DFT results

Calculations on ordered Hf0.5Ti0.5N (P4/mmm) (+2% biaxial strain parallel to (001)) with PBEsol yield an a-axis lattice constant of 3.158 Å, a length of lattice vector c of 4.324 Å, a ρ of 9.797 g/cm³, a mean nearest-neighbour (NN) spacing of 2.162 Å, a minimum first-shell distance around Hf of 2.162 Å and a longest Hf–X distance (X = first-shell neighbor) of 2.233 Å.